DFT results

crystal	space group	theory	bulk modulus [GPa]
Cs3Rb2AgSb2	R-3m	SevenNet-0+D3(BJ) (machine-learned potential)	15
CuSnBi	F-43m, no. 216	DFT-PBEsol	70
Sn2Pt2S7Te	Cm, no. 8	PET-MAD-S 1.6 (machine-learned potential)	47
VRh2Pt	Ama2	DFT-PBEsol	287
WMo8	I4/mmm, no. 139	DFT-PBEsol	285
BeOsSn	I4mm, no. 107	N12	181
CsRbAu2	P4/mmm, no. 123	DFT-PBEsol	16
HfNb2N	P4/nmm, no. 129	PET-OMat-S (machine-learned potential)	192